According to DFT-HSE06, Ni2Zr2GeSb (Fdd2, No. 43) has an electronic DOS in a window of about ±0.4 eV centered on the Fermi energy of 0.307 states/eV per atom.